DFT results

compound & space group & method & E$_{form}$ [eV atom⁻¹] \\
\hline
ScNiAs & Pnma & r²SCAN & -1.1 \\
Co$_{18}$Ni$_{14}$IrCu$_{11}$ & R3m & r²SCAN & 0.0 \\
Mg$_6$Cr$_5$VO$_{24}$ & P2$_1$/m & r2SCAN+U & -2.2 \\
Nb$_6$AsSeS$_6$ & P$\bar{6}$ & r²SCAN & -1.2 \\
CO$_2$ & R$\bar{3}$c & r2SCAN+rVV10 & -1.4 \\
AgBi2Te4 & R-3m & LDA & -0.1 \\
MoGaGe & Pnma & r²SCAN & 0.0 \\
InGaAl2Te6 & P1 & HSE06 & -0.5 \\
CoTaN$_2$ & R$\bar{3}$m & r²SCAN & -0.6 \\
KBiTe$_2$ & Fd$\bar{3}$m & r²SCAN & -0.7 \\
Zn6Sc5N9 & R-3m & LDA & -1.2 \\
TiPt5Ge & P4/mmm & r²SCAN & -0.8 \\